According to HSE06 hybrid DFT, a Si vacancy near the interface of coherently strained Si0.5Ge0.5 on a Si(001) substrate (4.9 Å into Si0.5Ge0.5 from interface no. 1, site having 2 Ge and 2 Si atoms as bonding partners) (remark: one site in one model; this method missed its lab check) has a 0/-1 trap level above the Si0.5Ge0.5 valence band edge of 0.36 eV, a conduction band minimum of Si0.5Ge0.5 minus the (0/-1) charge transition level of 0.38 eV, a defect level (0/-1) above E_V of silicon of 0.87 eV, an E_CBM(Si) − ε(0/-1) of 0.26 eV, a -1/-2 trap level above the Si0.5Ge0.5 valence band edge of 0.60 eV and a conduction band minimum of Si0.5Ge0.5 minus the (-1/-2) charge transition level of 0.14 eV.